Calculated properties

(001) facet of monoclinic-phase HfO$_2$, fluorinated to 7.6 bridging F per nm², surface Hf atom (bonded to 4 O and 2 F, and to F of the adsorbate; 0.9 Å below the adsorbate-free surface's top heavy atom) beside reacted MoF6 (split into F5Mo (on Hf and O) and F (on Hf)), surface coverage 0.95 nm⁻² by r2SCAN+rVV10 (remark: one of several forms of this termination; the surface is metastable, as it has a lower form; other products may be lower) -> shortest bond length Hf-O 2.03 Å, longest bond length Hf-O 2.34 Å, shortest bond length Hf-F 2.05 Å, longest bond length Hf-F 2.09 Å, bond length Hf-F (to the adsorbate) 1.91 Å